Calculated properties

r2SCAN meta-GGA run on Rb2AgNiF6 (Fm-3m), (110) face, t_film = 11.9 Å finished: calculated electronic band gap = 0.00 eV
r2SCAN+rVV10 run on Ca2Ni3GaSi4 (C222), Pd substituting for Ni (PdNi) (4-fold site), site fraction 1/9 finished: substitution energy E_sub = -0.64 eV
DFT (PBEsol) run on Ti2InAl (P4/mmm) finished: C33 = 181.5 GPa, C44 = 93.94 GPa, Poisson's ratio from the Hill-averaged bulk and shear moduli = 0.267, polycrystalline longitudinal sound velocity = 5.867 km/s, polycrystalline shear wave velocity = 3.307 km/s, θD from elastic constants = 425.3 K
r2SCAN meta-GGA run on SrCu4As2 (P42/mnm), neutral Sr vacancy (VSr), calculated in a cell of 28 atoms finished: density of states N(E) averaged over approximately EF ± 0.4 eV = 0.291 states/eV per atom